{"compound": "ordered Sn0.5Ge0.5", "space_group": "P63mc", "method": "DFT (PBEsol)", "formation enthalpy [eV/atom]": 0.04}
{"compound": "Ge3Si3N8", "space_group": "R3", "method": "DFT-LDA", "formation enthalpy [eV/atom]": -0.91}
{"compound": "TiScO3", "space_group": "R3c", "method": "SevenNet-l3i5 (machine-learned potential)", "formation enthalpy [eV/atom]": -3.17}
{"compound": "HfWCN", "space_group": "P4/mmm", "method": "r2SCAN meta-GGA", "remark": "doubtful: it includes the strain energy of another functional's geometry", "formation enthalpy [eV/atom]": -0.79}
{"compound": "CdIn2SnO6", "space_group": "P-6m2", "method": "DFT (PBE)", "remark": "doubtful: it includes the strain energy of another functional's geometry", "formation enthalpy [eV/atom]": -1.25}
{"compound": "K2TaNbS6", "space_group": "P4/mmm", "method": "DFT (PBE)", "formation enthalpy [eV/atom]": -0.97}
{"compound": "InGa2P3", "space_group": "Imm2", "method": "DFT-LDA", "formation enthalpy [eV/atom]": -0.34}
{"compound": "Hf3SnSSe7", "system": "isolated sheet", "method": "DFT (PBE)", "remark": "doubtful: it includes the strain energy of another functional's geometry", "formation enthalpy [eV/atom]": -1.11}
{"compound": "CaC2", "space_group": "R-3m", "method": "r2SCAN+D4", "remark": "doubtful: it includes the strain energy of another functional's geometry", "formation enthalpy [eV/atom]": -0.14, "experimental value": "CaC2 (α): formation enthalpy -62.76 kJ/mol (298 K)"}
{"compound": "ordered CGe0.6Si0.4", "space_group": "Cm", "method": "DFT (PBE)", "formation enthalpy [eV/atom]": 0.30}
{"compound": "ordered HgS0.25Se0.75", "space_group": "Pm", "method": "DFT (PBE)", "remark": "doubtful: it includes the strain energy of another functional's geometry", "formation enthalpy [eV/atom]": -0.21}
{"compound": "CoNi3Si8", "space_group": "Imma", "method": "rev-vdW-DF2", "remark": "doubtful: it includes the strain energy of another functional's geometry", "formation enthalpy [eV/atom]": -0.38}
{"compound": "V2TaMoSi4", "space_group": "Pmm2", "method": "r2SCAN meta-GGA", "formation enthalpy [eV/atom]": -0.26}
{"compound": "Ge3BiGaTe6", "space_group": "R3m", "method": "vdW-DF-cx", "remark": "doubtful: it includes the strain energy of another functional's geometry", "formation enthalpy [eV/atom]": -0.17}
{"compound": "ZrW3Si2Ge2", "space_group": "Pmm2", "method": "DFT (PBE)", "remark": "doubtful: it includes the strain energy of another functional's geometry", "formation enthalpy [eV/atom]": -0.01}
{"compound": "TiMoN", "space_group": "P3m1", "method": "TPSS", "formation enthalpy [eV/atom]": -0.86}
{"compound": "HfZrSe3Te", "space_group": "P3m1", "method": "optB88-vdW", "remark": "doubtful: it includes the strain energy of another functional's geometry", "formation enthalpy [eV/atom]": -1.30}
{"compound": "Fe3Co", "space_group": "R-3m", "method": "r2SCAN meta-GGA", "remark": "doubtful: it includes the strain energy of another functional's geometry", "formation enthalpy [eV/atom]": -0.05}
{"compound": "Ta3VS10", "space_group": "P-4", "method": "DFT (PBEsol)", "formation enthalpy [eV/atom]": -0.60}
{"compound": "Cd2ZnS2Se", "space_group": "P3m1", "method": "PW91", "formation enthalpy [eV/atom]": -0.66}
{"compound": "PbCdTe2", "space_group": "C2/m", "method": "MACE-MPA-0 (machine-learned potential)", "formation enthalpy [eV/atom]": -0.36}
{"compound": "Sn3Se2S4", "space_group": "P-1", "method": "PBE+D3(BJ)", "formation enthalpy [eV/atom]": -0.47}
{"compound": "InBSb2", "space_group": "Pmma", "method": "rev-vdW-DF2", "formation enthalpy [eV/atom]": 0.48}
{"compound": "BaPb2Sb2", "space_group": "Cmc21", "method": "PET-OMat-S (machine-learned potential)", "formation enthalpy [eV/atom]": -0.39}
{"compound": "HfZr2CrN4", "space_group": "C2/m", "method": "PET-OMat-S (machine-learned potential)", "formation enthalpy [eV/atom]": -1.43}
{"compound": "C15 ZrFe2", "space_group": "Fd-3m", "method": "RPBE", "remark": "doubtful: it includes the strain energy of another functional's geometry", "formation enthalpy [eV/atom]": -0.24, "experimental value": "formation enthalpy -75 kJ/mol"}
{"compound": "TiNbO4", "space_group": "Imm2", "method": "DFT (PBE)", "formation enthalpy [eV/atom]": -2.77}
{"compound": "H2GeMoO6", "space_group": "R-3", "method": "DFT (PBE)", "formation enthalpy [eV/atom]": -1.21}
{"compound": "ScInO3", "space_group": "P63/mmc", "method": "DFT-LDA", "formation enthalpy [eV/atom]": -2.84}
{"compound": "Ta2CSi", "space_group": "Pmc21", "method": "r2SCAN meta-GGA", "formation enthalpy [eV/atom]": -0.19}
{"compound": "δ′-NbN", "method": "DFT (PBEsol)", "formation enthalpy [eV/atom]": -1.35, "experimental value": "NbN (ε, hexagonal, P63/mmc): formation enthalpy -236.6 kJ/mol, or -1.226 eV/atom"}
{"compound": "RbBC7", "space_group": "Amm2", "method": "DFT (PBEsol)", "formation enthalpy [eV/atom]": -0.12}